[LAK with a full core hole on r2SCAN geometries] amorphous InGaZnO4 cooled from the melt at 270 K/ps, O atom (of a hydroxyl; neighbours In at 2.15 Å (which has 5 O), In at 2.18 Å (6 O), In at 2.43 Å (7 O); H at 0.978 Å; 0.98 Å from the defect) at interstitial H (charge +1; as a hydroxyl; nearest metals In at 2.6 Å, In at 2.7 Å, In at 2.8 Å, Ga at 2.8 Å and Zn at 2.9 Å), broadening width 1 eV, energies corrected to reproduce the experimental peak in ZnO (remark: such values missed their lab check; a learned potential made the glass; includes a lasting rearrangement of the glass): leading-edge position of the O K-edge XAS at σ_abs = 0.25 Mb = 533.56 eV, O K-edge XAS centroid (528–548 eV) = 539.24 eV, X-ray absorption peak energy Ep (O K edge, 1st of 2 peaks) = 536.5 eV, O K-edge NEXAFS peak energy (2nd peak out of 2) = 541.1 eV